We ran Stillinger-Weber (force field) on Cd4Hg2STe5 (P3m1) and found that its G_Hill is 19.37 GPa, its aggregate Young's modulus Y (VRH) is 50.92 GPa, its elastic tensor component C11 is 74.72 GPa, its elastic tensor component C12 is 33.65 GPa, its elastic tensor component C13 is 29.73 GPa and its elastic tensor component C33 is 75.79 GPa.

When CsRbLi2Te2 (No. 99) is calculated with PET-OMat-S (machine-learned potential), the G_Hill is 9.32 GPa, the aggregate Young's modulus Y (VRH) is 23.41 GPa, the elastic tensor component C11 is 32.19 GPa, the elastic tensor component C12 is 8.98 GPa, the elastic tensor component C13 is 10.23 GPa and the elastic tensor component C33 is 22.27 GPa.

When Cs2LiRhF6 (No. 164) is calculated with DFT-PBEsol, the G_Hill is 9.24 GPa, the aggregate Young's modulus Y (VRH) is 24.71 GPa, the elastic tensor component C11 is 44.11 GPa, the elastic tensor component C12 is 19.04 GPa and the elastic tensor component C13 is 9.78 GPa.

When Ba2AlNbO6 (No. 123) is calculated with DFT-PBEsol, the G_Hill is 110.8 GPa, the aggregate Young's modulus Y (VRH) is 272.8 GPa, the ν_H is 0.231, the longitudinal wave speed c_L in a polycrystal is 7.020 km/s and the speed of sound (shear waves, polycrystal) is 4.151 km/s.

We ran AM05 on InBiS2 (No. 166) and found that its G_Hill is 24.30 GPa, its aggregate Young's modulus Y (VRH) is 61.54 GPa, its elastic tensor component C11 is 84.54 GPa, its elastic tensor component C12 is 25.12 GPa, its elastic tensor component C13 is 32.81 GPa and its elastic tensor component C33 is 51.89 GPa.

When NiPt5Fe2 (No. 139) is calculated with PET-OMat-S (machine-learned potential), the G_Hill is 92.90 GPa, the aggregate Young's modulus Y (VRH) is 232.8 GPa, the Γ-point frequency of the computational cell's topmost phonon branch is 216.1 cm-1, the enthalpy of mixing ΔH_mix from the Pm-3m end members Ni3Fe and Pt3Fe is -16.60 meV atom⁻¹, the ν_H is 0.253 and the longitudinal wave speed c_L in a polycrystal is 4.114 km/s.

We ran SevenNet-0 (machine-learned potential) on Au2B (No. 194) (remark: doubtful: it relaxed to a cell whose proportions differ from the given one's by over 8%) and found that its G_Hill is 23.21 GPa, its aggregate Young's modulus Y (VRH) is 66.04 GPa, its elastic tensor component C11 is 163.8 GPa, its elastic tensor component C12 is 127.0 GPa, its elastic tensor component C13 is 116.4 GPa and its elastic tensor component C33 is 246.3 GPa.

We ran PET-OMAD-S (machine-learned potential) on Zn2Sn2Sb3P (No. 5) and found that its G_Hill is 22.82 GPa, its aggregate Young's modulus Y (VRH) is 59.42 GPa, its Γ-point frequency of the computational cell's topmost phonon branch is 320.0 cm-1, its enthalpy of mixing ΔH_mix from the I-42d end members ZnSnP2 and ZnSnSb2 is 16.11 meV atom⁻¹, its ν_H is 0.302 and its longitudinal wave speed c_L in a polycrystal is 3.796 km/s.

When pyrite-type SiO2 (No. 205) is calculated with DFT-r2SCAN, the G_Hill is 244.6 GPa, the aggregate Young's modulus Y (VRH) is 595.4 GPa, the elastic tensor component C11 is 698.4 GPa, the elastic tensor component C12 is 176.6 GPa and the elastic tensor component C44 is 234.3 GPa. Experimentally, SiO2 (amorphous, fused quartz) has a shear modulus of 31 GPa (293 K) and a Young's modulus of 70 GPa.

When In4GaP3As2 (No. 160) is calculated with MACE-MPA-0 (machine-learned potential), the G_Hill is 25.53 GPa, the aggregate Young's modulus Y (VRH) is 67.08 GPa, the elastic tensor component C11 is 100.8 GPa, the elastic tensor component C12 is 42.72 GPa, the elastic tensor component C13 is 35.46 GPa and the elastic tensor component C33 is 111.0 GPa.

When BeCu2SnTe4 (No. 82) is calculated with DFT-PBEsol, the G_Hill is 25.58 GPa, the aggregate Young's modulus Y (VRH) is 66.60 GPa, the elastic tensor component C11 is 78.79 GPa, the elastic tensor component C12 is 45.39 GPa, the elastic tensor component C13 is 44.38 GPa and the elastic tensor component C33 is 77.64 GPa.

When Zr3Cu3SiGe2 (P-62m) is calculated with PET-OMat-S (machine-learned potential), the G_Hill is 58.47 GPa, the aggregate Young's modulus Y (VRH) is 152.1 GPa, the elastic tensor component C11 is 176.4 GPa, the elastic tensor component C12 is 88.83 GPa, the elastic tensor component C13 is 109.0 GPa and the elastic tensor component C33 is 183.8 GPa.